Calculated properties

compound	case	method	remark	result
low-density non-crystalline InGaZnO4 (mass density 5.53 g/cm³)	O vacancy (charge +1)	DFT-r2SCAN	not checked against measurements; a learned potential made the glass; such forms are almost never the stable ones; some sites may ionize in a larger cell	standard deviation of the whole ESR pattern from In, Ga and H hyperfine splittings (mean over 29 sites) 192.1 mT; standard deviation of the whole ESR pattern from In, Ga and H hyperfine splittings (lowest of 29 sites) 11.5 mT; standard deviation of the whole ESR pattern from In, Ga and H hyperfine splittings (highest of 29 sites) 532.5 mT; scatter (1σ) of the standard deviation of the whole ESR pattern from In, Ga and H hyperfine splittings (over 29 sites) 147.8 mT
amorphous Ga-Zn oxide (Ga:Zn = 1:5)	O vacancy (charge +1; the missing O was bonded to 4 Zn; nearest metals Zn at 1.8 Å, Zn at 2.1 Å, Zn at 2.3 Å, Zn at 2.5 Å and Zn at 3.4 Å)	HSE06 on r²SCAN geometries	not checked against measurements; a learned potential made the glass; this form is never the stable one in HSE06	standard deviation of the whole ESR pattern from In, Ga and H hyperfine splittings 1.6 mT; standard deviation of the whole ESR pattern from In, Ga and H hyperfine splittings (without the nucleus that adds most) 0.5 mT; participation ratio of the spin (as a share of a cell of about 150 atoms) 0.067
a-In–Ga–Zn–O with cation ratio In:Ga:Zn = 5:1:3	O vacancy (charge +1; the missing O was bonded to 4 In; nearest metals In at 2.0 Å, In at 2.3 Å, In at 2.4 Å, In at 2.6 Å and In at 3.7 Å)	LAK on r²SCAN geometries	not checked against measurements; a learned potential made the glass; it may ionize in a larger cell; this form is never the stable one in HSE06	standard deviation of the whole ESR pattern from In, Ga and H hyperfine splittings 369.2 mT; standard deviation of the whole ESR pattern from In, Ga and H hyperfine splittings (without the nucleus that adds most) 17.8 mT; participation ratio of the spin (as a share of a cell of about 170 atoms) 0.040
Ga-Zn-O in the amorphous phase (Ga:Zn at. ratio 1:1)	O vacancy (charge +1; the missing O was bonded to 1 Ga and 2 Zn; nearest metals Ga at 1.6 Å, Zn at 1.9 Å, Zn at 1.9 Å, Zn at 3.4 Å and Zn at 3.5 Å)	HSE06 on r²SCAN geometries	not checked against measurements; a learned potential made the glass; this form is never the stable one in HSE06	standard deviation of the whole ESR pattern from In, Ga and H hyperfine splittings 27.4 mT; standard deviation of the whole ESR pattern from In, Ga and H hyperfine splittings (without the nucleus that adds most) 4.7 mT; participation ratio of the spin (as a share of a cell of about 160 atoms) 0.064